DFT results

Within optPBE-vdW, cubic Laves phase YCo2 (remark: doubtful: the cell isn't fully relaxed; without LO-TO splitting) is found to have an ω_max(Γ) of 251 1/cm.

Within N12-SX, orthorhombic GaAlAsSb in Pmc21, no. 26 is found to have a calculated smallest direct gap of 0.914 eV.

orthorhombic Cu5Al6 in Immm, no. 71 was studied in r²SCAN+rVV10, where its formation energy per atom equals -0.18 eV atom⁻¹.

Within HSE06 hybrid DFT, trigonal Sr2LaFe3O9 in P-3m1, no. 164 is found to have a net magnetic moment μ of 0.87 Bohr magnetons per atom.